Crystal  Space group  Case  Theory  Remark  Work function [eV]
Fe1 Zn2(110) slab  I4/mmm  thickness t = 3.6 Å  r2SCAN  -  4.19
Mo2 V5(100) slab  C2/m  thickness t = 13.4 Å  vdW-DF2  -  4.17
CaMg5La4  P4/mmm  (101) surface, 15.4 Å film  PBEsol  -  3.00
Cl1 Cr2 I1 Se2  Pmm2  2D sheet, 2-layer-thick film  r2SCAN+rVV10  doubtful  6.44
Hf1 Te1  -  (11-20) slab, thickness ≈ 7 Å, S substituted for the outermost Te  rMS-RPBEl  -  3.17
Ti1 W4(101) slab  I4/m  thickness t = 8.6 Å  r2SCAN  -  3.96
HfTi2VSe8  P2/m  sheet, 1 layer  rVV10  -  5.56
Ge2 Hf3(101) slab  P4/mbm  thickness t = 9.7 Å  HSE06  -  3.74
CaCoGa4  Pmma  (001) surface, 13.5 Å film  SG4  -  3.05
Cu1 Ga3 Gd1(100) slab  I4mm  thickness t = 8.2 Å  HSE12  -  4.21
Ru2Co3Al5  P4/mmm  (101) surface, 11.3 Å film  HSEsol  -  4.00
Co2 Pd1 Pt1(110) slab  P4/mmm  thickness t = 7.5 Å  PBEsol  -  5.04
Nb1 Si6 Ta1 W1(100) slab  Fmm2  thickness t = 9.2 Å  r2SCAN+D3(BJ)-ATM  -  4.04
Ga4 Mn3(10-11) slab  R-3m  thickness t = 10.6 Å  PBEsol  -  4.01
CaPt2Ga2  P4/nmm  (100) surface, 4.1 Å film  HSE06  -  3.69
Ru2AuAl3  P4/mmm  (110) surface, 8.7 Å film  HSE06  -  4.81
Au2 In1 Sb1(100) slab  Pmmn  thickness t = 6.5 Å  r2SCAN  -  4.62
SrAg2SbAs  P4/nmm  (100) surface, 4.6 Å film  PBEsol  -  4.20
Au2 In1 Y1  -  (110) slab, thickness ≈ 7 Å, Ag substituted for the outermost Au  HSE06  doubtful  3.87
PtPd5GeSi2  Amm2  (010) surface, 11.2 Å film  HSE06  -  4.57
Au1 Cu1 Ge2 Sr1(100) slab  I-4m2  thickness t = 4.3 Å  LDA  -  3.55
Fe1 H3 Na1(11-20) slab  P63/mmc  thickness t = 5.0 Å  PBEsol  -  3.04
Ca1 Ge1 Li2(110) slab  Fm-3m  thickness t = 13.9 Å  SCAN+rVV10  doubtful  2.94
TiCoAl  Cmcm  (001) surface, 4.0 Å film  r2SCAN  -  4.15
Co3 Fe4(001) slab  I4/mmm  thickness t = 9.8 Å  optPBE-vdW  -  4.25
Nb1 Ta6  -  (100) slab, film thickness ~10 Å, {210}-oriented with respect to the parent cubic axes, Zr in place of the outermost Ta  HSE06  -  3.61
Co1 Hf1 Ir1 Sc1(110) slab  F-43m  thickness t = 6.7 Å  HSE06  -  4.16
As2 K1 O1 Rb1 Sc2(100) slab  I4mm  thickness t = 10.8 Å  HSE12s  -  2.92
Bi2 Ge1 Zr6(10-10) slab  P-62m  thickness t = 13.2 Å  r2SCAN  -  3.73
HfTa5Mo4  P4/mmm  (110) surface, 9.1 Å film  HSE06  -  4.65
Ni2 Se3(0001) slab  R-3c  thickness t = 7.8 Å  PBEsol  -  5.10
Pt4 Ru1 W5(101) slab  P4/mmm  thickness t = 10.8 Å  vdW-DF3-opt1  -  5.11